Computed values

MgRb₂SiS₄ in No. 5 by r²SCAN+rVV10 -> enthalpy of formation -1.38 eV per atom